Calculated properties

P replacing O in B4 ZnO (total magnetic moment 1 μB for q = +2 and 0 μB for q = +1) was studied in r²SCAN + one-dimensional multiphonon theory with HSE06 coupling (remark: one charge is never the lowest (negative U); the spin is unsure; other routes probably dominate; such values missed their lab check badly, and real capture can be far faster), where its direct non-radiative multiphonon capture cross-section for electrons at 300 K, defect initially in charge state +2 equals 6.8e-16 cm².

Within RPBE on r²SCAN geometries, dissolved K in NbAl3 (I4/mmm) (rich limits set by the pure elements or spontaneous vacancies, ignoring other compounds) (remark: the same calculation in r2SCAN missed its lab check; this route is in doubt) is found to have a Nb-rich equilibrium activation enthalpy of diffusion via V_Al, with its most stable site as the zero of energy of 2.98 eV and a Q (V_Al mechanism, equilibrium, Al-rich, from the most stable site) of 5.21 eV.

Within r²SCAN+rVV10, an O atom (bonded to H and C, and to Hf of the surface; donating an H bond to O) of intact adsorbed EtOH on monoclinic HfO2(001) after fluorination, with 7.6 F atoms/nm² in bridge sites (coverage 0.95 × 10¹⁴ cm⁻²) (remark: one of several forms of this termination; the surface is metastable, as it has a lower form) is found to have a length of the O–H bond of 0.98 angstrom, a length of the O–C bond of 1.45 angstrom, a r(O_ads–Hf_surf) of 2.23 angstrom, a r(H···O) as hydrogen-bond donor of 1.92 angstrom and a height z (z = 0 at the top heavy atom of the adsorbate-free surface) of 0.9 angstrom.

Within PBEsol on HSE06 geometries, C replacing O next to Ge replacing Ga in beta-Ga2O3 (charge 0, spin 1/2, on the Ga site with 4 O at a mean 1.84 Å and the O site with 3 Ga at a mean 1.87 Å, about C1 symmetry, nucleus: Ga with 3 O at 1.85 to 1.90 Å and 1 C at 1.89 Å, 1.89 Å from the atom with the most spin) is found to have a ⁶⁹Ga quadrupolar coupling constant CQ of -35.8 MHz and a net spin within the atom's Voronoi cell of 0.011 electrons.

Within PBEsol, w-AgI with a 180° domain wall on (11-20) (armchair-type inversion domain boundary, (0001) biaxial strain +3%) (remark: not checked against measurements; the functionals may have ended in unlike forms of the wall) is found to have a domain wall energy of 33.4 mJ/m².

Within TASK, an Al vacancy near the heterointerface of Al0.5Ga0.5N grown pseudomorphically on GaN(0001) (3.5 Å into the Al0.5Ga0.5N from interface 2, the N-face (000-1) of GaN against Al0.5Ga0.5N, site bonded to 4 N) (remark: one site in one model; one charge is only metastable; the defect moves or rebonds away from this site; a broken-symmetry spin state; the same calculation in HSE06 missed its lab check) is found to have a thermodynamic charge-state transition energy (+2/+1) from the valence band top of GaN of -0.37 eV.

Within HSE06, the H interstitial at the SiO2/Si0.75Ge0.25(110) interface (Si0.75Ge0.25 strained to Si) (0.4 Å into the amorphous SiO2 from interface 1, bonded to 1 Si at charge +1, bonded to 1 Si at charge -1, Fermi level at the VBM of Si0.75Ge0.25, against H2 molecules) (remark: one site in one model; not checked against measurements) is found to have a defect formation energy in charge state +1 of 0.52 eV and a defect formation energy in charge state 0 of 1.56 eV.

Substitutional Ru in C (Fd-3m, no. 227) (charge +1, spin 1/2, about D2d symmetry, nucleus: C with 4 C at 1.52 to 1.56 Å, 2.57 Å from the atom with the most spin, mean of 4 alike) was studied in r²SCAN on HSE06 geometries (remark: not a gapped ground state in this method; in a test radical the isotropic part was over 25% off the all-electron value), where its isotropic HFCC for ¹³C equals 19.9 MHz and its b(¹³C) (where A∥ = a + 2b) equals 2.51 MHz.

The recoil ejection of S from the surface of initially bare Mo(110), then modified (added S: 3.6 per nm²) (kick along the outward normal to the S atom, which has 4 S-Mo bonds to the surface and is outermost, 0.84 nm² cell at 0 K) was studied in r2SCAN, where its ⟨d(S-Mo)⟩ to the surface before the kick equals 2.59 angstrom, its initial Bader charge of the S recoil atom equals -0.83 e and its avg. Bader charge (bonded Mo neighbors, pre-kick) equals 0.14 e.

the NH3-facilitated reaction of water with SiH2F-SiH3 (a silicon cluster model) that breaks the Si–Si bond in aqueous solution (explicit solvation by 3 further H2O, 1 mol dm⁻³ etchant, by an associative mechanism) was studied in PBE0-D3(BJ)/SMD//B3LYP-D4 (remark: this method missed its lab check; the change with temperature is unreliable), where its lg(k/s⁻¹) per bond from Eyring theory at 80 °C and c(etchant) = 1 mol/L equals 5.4.

The reaction O-H* + Sn(OMe)4 → O-Sn(OMe)3* + MeOH (first ligand exchange) on α-cristobalite SiO2(101) with 4.9 single silanols per nm² (1.63 nm² cell) was studied in r²SCAN+rVV10, where its zero-point energy correction to the activation barrier from the adsorbed state equals -0.09 eV, its ZPE(TS) − ZPE(separated reactants) equals -0.05 eV, its ZPE correction to the pre-reaction adsorption energy equals 0.03 eV and its zero-point energy correction to the reaction energy (separated reactants to separated products) equals -0.01 eV.

Within RPBE, Cr segregated to the coincidence interface between Mo(001) and TiN(001) (1 solute per 0.79 nm², 8:9 surface unit cell match, twist angle 45°, TiN strain -0.7% and -0.7%) (remark: the same calculation in r2SCAN missed its lab check; an idealized interface, with no sites tried inside the TiN) is found to have a Rice-Wang ΔW_sep per solute, solute retained on the cleaved TiN surface (< 0 embrittling) of 3.19 eV.

Within HSE06 ΔSCF, an O atom (bonded to 2 Hf at 2.12 to 2.20 Å and 2 Zr at 2.15 to 2.21 Å; 2.4 Å from the defect's centre; 5.2 Å into the orthorhombic Hf0.5Zr0.5O2 from the interface) at an O vacancy (charge -2; 5.9 Å into the orthorhombic Hf0.5Zr0.5O2 from the interface) in a stack of orthorhombic Hf0.5Zr0.5O2(100) on amorphous SiO2 (remark: atoms' shifts narrowly missed their lab check; one small model of the interface; the alloy is an ordered stand-in) is found to have a change in the same atom's O 1s binding energy on introducing the defect of -0.28 eV.

Within PW6B95-D3(BJ)//ωB97X-D3(BJ), the gas-phase ligand-exchange reaction SiH2F2 + BH3 → SiH3F + BH2F (remark: not checked against measurements) is found to have an activation enthalpy at 298 K relative to the separated reactants on the singlet surface of 34.5 kJ/mol.

A Mo atom (in ClMoO2; bonded to 2 O and Cl, and to O of the surface) of reacted MoO2Cl2 (split into ClMoO2 (on O and Ti) and Cl (on Ti)) on clean rutile TiO2(110) (coverage 0.87 × 10¹⁴ cm⁻²) was studied in r²SCAN ΔSCF on r²SCAN+rVV10 geometries (remark: not checked against measurements; other products may be lower; less sure, as electrons probably drifted into a level that the hole pulls down; less sure for a transition metal in a compound), where its Mo 3d5/2 core-electron binding energy shift (ΔCEBE) from Mo attached to 2 O and 2 Cl in an isolated MoO2Cl2 molecule equals -1.18 eV and its final-state component of the Mo 3d5/2 CLS vs Mo bonded to 2 O and 2 Cl in MoO2Cl2(g) equals -1.66 eV.

Within PBE0-D3(BJ)/SMD//B3LYP-D4, the aqueous-phase reaction of F⁻ with SiF3-SiH2OH (Si cluster model) that breaks the Si-Si bond (explicit solvation by 3 further H2O, 1 mol dm⁻³ etchant, by an associative mechanism) (remark: this method missed its lab check) is found to have a ΔG of the product complex vs. separated reactants (25 °C) of -135.1 kJ/mol.

Within PBEsol, Pd on Pt's site next to a vacancy of Pt in Pt (Fm-3m) (in the lowest form on its migration path) (remark: a rival form or path lies close; this method missed its lab check) is found to have a lowest principal elastic dipole moment (positive sign: defect expands the lattice) of -13.2 eV, a middle principal value of the elastic dipole tensor Pij (positive = expands the crystal) of -13.2 eV and an elastic dipole tensor, max. principal value (> 0 for expansion) of -13.1 eV.

The band of the N-H stretch of hydrogen-bonded NH bonded to C and Si (one mode per cell) at the reacting site before the step O-H* + O-SiH2(NHtBu)* → (O)2SiH2* + tBuNH2 (earlier: SiH2(NHtBu)2 binds at O-H and loses NHtBu as tBuNH2) on amorphous InGaZnO4 with 6.9 OH/nm² (1.2 nm² supercell) was studied in rev-vdW-DF2 (remark: one small patch, and a learned potential made the glass), where its mean bond length ⟨r⟩ of the stretching bonds equals 1.035 angstrom.

Within scalar-relativistic CCSD(T), the Hf–Tl pair (neutral atoms, isolated) (head-on approach along the lowest potential curve found, at the stated c.m. energy) (remark: not checked against measurements; lacks spin-orbit coupling, which matters here) is found to have an apsis of the collision at 1 eV of 2.220 angstrom, an apsis of the collision at 3 eV of 2.082 angstrom, an apsis of the collision at 10 eV of 1.846 angstrom and an apsis of the collision at 100 eV of 1.274 angstrom.

Within transition-state theory on r²SCAN+rVV10, the ligand transfer F* + HCl → Cl* + HF, which hands Cl to a top Y atom (originally bonded to 8 F) on (010)-oriented YF3 surface (surface unit cell of 1.66 nm²) (remark: this method missed its lab check on barriers; a lower path may exist; the products lie above the transition state) is found to have a log10 of the rate in s⁻¹ at which a free site reacts over the barrier with the gas at 1 Torr, 150 °C of 1.5, a log10 of the rate in s⁻¹ at which a free site reacts over the barrier with the gas at 1 Torr, 250 °C of 1.6, a log10 of the rate in s⁻¹ at which a free site reacts over the barrier with the gas at 1 Torr, 350 °C of 1.7, a log10 of the unimolecular rate constant in s⁻¹ at 150 °C, adsorbed state to transition state of 5.9, a log10 of the unimolecular rate constant in s⁻¹ at 250 °C, adsorbed state to transition state of 7.2 and a log10 of the unimolecular rate constant in s⁻¹ at 350 °C, adsorbed state to transition state of 8.0.

wurtzite AlN with 16.7% Be and 16.7% Si on the cation sublattice (zero pressure, single Al32Be8Si8N48 SQS realization, lowest switching path found with all atoms free to move independently, 48 f.u.) was studied in PBEsol (remark: not checked against measurements), where its ferroelectric switching barrier equals 78.7 meV per formula unit.

The ligand transfer F* + AlCl(CH3)2 → Cl* + AlF(CH3)2, which hands Cl to a top Ni atom (originally bonded to 5 F) on (110)-oriented NiF2 surface (surface unit cell of 1.20 nm²) was studied in rev-vdW-DF2//r²SCAN+rVV10 (remark: r2SCAN+rVV10 missed its lab check on barriers; no saddle was found; the ligand ends on another atom), where its intrinsic activation energy (relative to the adsorbed reactant) equals 1.30 eV.

Within r²SCAN+rVV10//rev-vdW-DF2, SiH4 adsorbed on Si-terminated TaSi2(10-12) precovered with 7.9 Br per nm² (1.53 nm² surface supercell) (remark: the layer has a lower arrangement that the search missed; may include a further rebuilding of the surface; a rough estimate, and no saddle; the path's top lies elsewhere) is found to have an E_pen through the adlayer (relative to the gas phase) of 1.28 eV.

CdS (F-43m, no. 216) (fully relaxed (111)[1-10] shear deformation) was studied in r2SCAN, where its initial shear modulus equals 11.8 GPa.